DFT-r2SCAN run on Ti3Pb(0001) surface (space group P63/mmc), t_film = 7.1 Å finished: mean distance to the nearest neighbour = 2.887 Å, distance between the film's outermost nuclei = 5.487 Å, shortest distance between two atoms = 2.858 Å
DFT-PBEsol run on SnGeSb2Te5 (space group Cm), (010) surface, 9.2 Å film finished: mean distance to the nearest neighbour = 2.865 Å, distance between the film's outermost nuclei = 6.845 Å, shortest distance between two atoms = 2.707 Å